Simulation summary

Crystal & Space group & Method & Formation energy [eV per atom] \\
\hline
ZnVSiO$_5$ & P$\bar{1}$ & r2SCAN+U & -2.49 \\
Rb2U3IrO12 & R-3m & r2SCAN meta-GGA & -2.68 \\
copper magnesium zinc oxide CuMg$_6$ZnO$_8$ & P4/mmm & r2SCAN+U & -2.56 \\
iron cobalt gallium silicide Fe$_4$Co$_8$Ga$_3$Si & R$\bar{3}$m & r2SCAN meta-GGA & -0.30 \\